- Au3Ag4 (space group Immm, no. 71), +2.4% strain applied along the [010] axis: DFT (LDA) calculated band gap 0.0 eV
- Ga7P3As2Sb2 (space group R3m, no. 160): hybrid DFT (HSE06) calculated band gap 0.3 eV